r²SCAN predicts that BaIr2Ga2B (space group P4/mmm) has a states at the Fermi level per eV per atom of its element (Ba 5d) of 0.32, a states at the Fermi level per eV per atom of its element (Ir 5d) of 0.55, a states at the Fermi level per eV per atom of its element (Ga 4s) of 0.098, a states at the Fermi level per eV per atom of its element (Ga 4p) of 0.25 and a states at the Fermi level per eV per atom of its element (B 2p) of 0.16. r²SCAN gives Zn2AgPd2 (space group P4/mbm, tetragonal) a states at the Fermi level per eV per atom of its element (Pd 4d) of 0.14, a states at the Fermi level per eV per atom of its element (Ag 4d) of 0.040 and a states at the Fermi level per eV per atom of its element (Zn 3d) of 0.006. r²SCAN predicts that In4Y5Ca (space group P4/mmm, tetragonal) has a states at the Fermi level per eV per atom of its element (Ca 3d) of 0.58, a states at the Fermi level per eV per atom of its element (Y 4d) of 0.65, a states at the Fermi level per eV per atom of its element (In 5s) of 0.029 and a states at the Fermi level per eV per atom of its element (In 5p) of 0.18. r²SCAN predicts that Pd5CaB2 (space group Immm, orthorhombic) has a states at the Fermi level per eV per atom of its element (Ca 3d) of 0.083, a states at the Fermi level per eV per atom of its element (Pd 4d) of 0.11 and a states at the Fermi level per eV per atom of its element (B 2p) of 0.26. r²SCAN gives In3MgLa5 (space group P63/mcm, hexagonal) a states at the Fermi level per eV per atom of its element (La 5d) of 0.91, a states at the Fermi level per eV per atom of its element (La 4f) of 0.091, a states at the Fermi level per eV per atom of its element (In 5s) of 0.017 and a states at the Fermi level per eV per atom of its element (In 5p) of 0.35. r²SCAN predicts that NbAuZnGa (space group Pmmm) has a states at the Fermi level per eV per atom of its element (Nb 4d) of 1.06, a states at the Fermi level per eV per atom of its element (Au 5d) of 0.13, a states at the Fermi level per eV per atom of its element (Zn 3d) of 0.011, a states at the Fermi level per eV per atom of its element (Ga 4s) of 0.006 and a states at the Fermi level per eV per atom of its element (Ga 4p) of 0.096. r²SCAN predicts that In2Ti6P (space group P-62m, hexagonal) has a states at the Fermi level per eV per atom of its element (Ti 3d) of 0.80, a states at the Fermi level per eV per atom of its element (In 5s) of 0.010, a states at the Fermi level per eV per atom of its element (In 5p) of 0.14 and a states at the Fermi level per eV per atom of its element (P 3p) of 0.032. r²SCAN gives PtPd2Sr6N (space group P21/c, monoclinic) a states at the Fermi level per eV per atom of its element (Sr 4d) of 0.59, a states at the Fermi level per eV per atom of its element (Pd 4d) of 0.085, a states at the Fermi level per eV per atom of its element (Pt 5d) of 0.069 and a states at the Fermi level per eV per atom of its element (N 2p) of 0.40. r²SCAN gives NbPdPt (space group Imm2) a states at the Fermi level per eV per atom of its element (Nb 4d) of 0.91, a states at the Fermi level per eV per atom of its element (Pd 4d) of 0.26 and a states at the Fermi level per eV per atom of its element (Pt 5d) of 0.29. r²SCAN gives Zn3MgFr2F12 (space group R-3m, rhombohedral) a states at the Fermi level per eV per atom of its element (Zn 3d) of 0.49 and a states at the Fermi level per eV per atom of its element (F 2p) of 0.28. r²SCAN gives AuCu5Pd2 (space group I4/mmm, tetragonal) a states at the Fermi level per eV per atom of its element (Pd 4d) of 0.17, a states at the Fermi level per eV per atom of its element (Cu 3d) of 0.12 and a states at the Fermi level per eV per atom of its element (Au 5d) of 0.098. r2SCAN+rVV10 gives SnCdSbAs (space group I212121, orthorhombic) a states at the Fermi level per eV per atom of its element (Cd 4d) of 0.00, a states at the Fermi level per eV per atom of its element (Sn 5s) of 0.00, a states at the Fermi level per eV per atom of its element (Sn 5p) of 0.00, a states at the Fermi level per eV per atom of its element (Sb 5s) of 0.00, a states at the Fermi level per eV per atom of its element (Sb 5p) of 0.004 and a states at the Fermi level per eV per atom of its element (As 4s) of 0.00.